{"compound": "VSi2", "space_group": "P6222", "system": "C40 structure, in shear on (11-21) along [-12-1-3], other stresses relaxed", "method": "DFT (r2SCAN)", "shear-induced dilatation at 1.4% shear strain [%]": 0.1, "shear-induced dilatation at 3.5% shear strain [%]": 0.2, "shear-induced dilatation at 7% shear strain [%]": 0.6, "shear-induced dilatation at 10.5% shear strain [%]": 1.2, "shear-induced dilatation at 14% shear strain [%]": 1.9, "shear-induced dilatation at 17.5% shear strain [%]": 2.8}
{"compound": "splitting of adsorbed MoBr3 into adsorbed MoBr2 and one bromine adatom on Si-terminated Mo3Si(110) with silicon predeposited at an areal density of 17.7 atoms/nm²", "system": "supercell area of 1.35 nm²", "method": "harmonic transition-state theory on optB88-vdW//rev-vdW-DF2", "remark": "the same calculation in rev-vdW-DF2 missed its lab check on clean surfaces' barriers; the surface itself rearranges; an adsorbed state may be short-lived; the search may have missed a lower arrangement of the layer", "decadic logarithm of the forward rate coefficient in s⁻¹ at 200 °C": 10.7, "decadic logarithm of the forward rate coefficient in s⁻¹ at 300 °C": 11.0, "decadic logarithm of the forward rate coefficient in s⁻¹ at 400 °C": 11.2}
{"compound": "reaction cyclo[CH(Si)CHCHCHCH]* → (Cp)* + Si* on Co/Si-terminated CoSi2(110)", "method": "rev-vdW-DF2", "remark": "not checked against measurements", "surface reaction energy ΔE, each adsorbate in its own cell [eV]": -0.09}
{"compound": "ordered Hf0.5Zr0.5O2", "space_group": "Pc", "system": "F-for-O substitution adjacent to a W-for-Hf substitution, polar orthorhombic phase, Hf and Zr in alternate (001) planes, charge 0, spin 3/2, on the O site with 2 Hf and 1 Zr at a mean 2.11 Å, about C1 symmetry, nucleus: F with 1 W at 2.20 Å, 1 Zr at 2.28 Å, 1 Hf at 2.32 Å and 1 O at 2.52 Å, part of the defect, 2.2 Å from the atom with the most spin", "method": "DD-PBE0 on HSE06 geometries", "¹⁹F isotropic hfc constant [MHz]": 13.1, "¹⁹F axial hyperfine parameter (A∥ − a_iso)/2 [MHz]": 8.67, "net spin within the atom's Voronoi cell [electrons]": 0.075}
{"compound": "pristine rutile GeO2(110) after adsorption of 1.9 HBr/nm²", "system": "1.07 nm² supercell", "method": "r2SCAN+rVV10", "remark": "sensitive to the slab's thickness", "mean net atomic charge (Bader) before modification, surface Ge that gains 1 added Br neighbors [e]": 2.52, "mean Bader charge of surface Ge bonded to 1 added Br, after modification [e]": 2.40, "average initial length of the Ge–O back bonds left unbroken by the modification, for surface Ge atoms that bond to 1 added Br [Å]": 1.852, "mean Ge–O back-bond length after modification, intact back bonds of surface Ge bonded to 1 added Br [Å]": 1.916}
{"compound": "gas-phase dissociation SbMe2(OSiMe3) → SbMe2 + OSiMe3", "method": "ωB97M-V//ωB97X-D3(BJ)", "remark": "not checked against measurements", "bond dissociation energy at 0 K [eV]": 3.69}
{"compound": "solid CuGa2(C5H10O2)2(tBu)4 (C5H10O2 has SMILES CC(C)(C[O-])C[O-])", "system": "molecular crystal, space group P-1, 3 formula units per primitive cell, an ordered model of a disordered crystal", "method": "rev-vdW-DF2", "remark": "this method missed its lab check on differences between like compounds; this functional's sublimation energies depend on the pseudopotentials", "electronic energy change on sublimation (no vibrational terms) [kJ/mol]": 143.5, "latent heat of sublimation at 298 K, estimated by subtracting 2RT from the static energy [kJ/mol]": 138.5, "cohesive energy of the crystal relative to unrelaxed molecules [kJ/mol]": 152.5, "energy change upon gas-phase geometry optimization of a molecule extracted from the crystal [kJ/mol]": -9.0}
{"compound": "MeOH adsorbed on zinc-blende ZnS(110), with one H2S for each top Zn, a third of them split into SH and H", "system": "coverage 0.82 per nm², intact", "method": "r2SCAN+rVV10", "remark": "the surface is metastable, as it has a lower form", "d_min(H···O) for S-H···O hydrogen bonds donated by the surface [Å]": 1.78, "maximum change in O–H bond length upon adsorption [Å]": 0.022, "maximum change in C–O bond length upon adsorption [Å]": 0.006, "maximum change in C–H bond length upon adsorption [Å]": -0.006}